| Formula | Symmetry | Case | Theory | Result |
|---|---|---|---|---|
| alpha-quartz SiO<sub>2</sub> | P3<sub>2</sub>21 | N–C defect pair (N<sub>O</sub>–C<sub>O</sub>), charge 0, spin 1/2, about C1 symmetry, nucleus: O with 2 Si at 1.61 to 1.62 Å, 2.81 Å from the atom with the most spin | PBEsol on HSE06 geometries | ¹⁷O isotropic hyperfine coupling constant -25.8 MHz; ¹⁷O axial hyperfine parameter b with A∥ = a + 2b -2.74 MHz; ¹⁷O quadrupole coupling constant -5.18 MHz; N↑ − N↓ in the atom's Voronoi cell 0.022 electrons |
| monoclinic HfO<sub>2</sub> | P2<sub>1</sub>/c | N–N defect pair (N<sub>i</sub>–N<sub>i</sub>), charge -1, spin 1/2, about Ci symmetry, nucleus: O with 4 Hf at 2.15 to 2.26 Å, 4.54 Å from the atom with the most spin, mean of 2 alike | HSE06 | ¹⁷O isotropic hyperfine coupling constant -2.54 MHz; ¹⁷O axial hyperfine parameter b with A∥ = a + 2b -0.51 MHz; ¹⁷O quadrupole coupling constant -0.84 MHz; η 0.86; N↑ − N↓ in the atom's Voronoi cell 0.003 electrons; spin-up minus spin-down p occupation in the atom's PAW sphere 0.002 electrons |